First-principles data

- LaCrRh$_{6}$ (P4/mmm): MACE-MPA-0 (machine-learned potential) average volume per atom 15.7 A^3/atom
- SnMoGe2 (Pmc21): r²SCAN formation energy per atom 0.34 eV/atom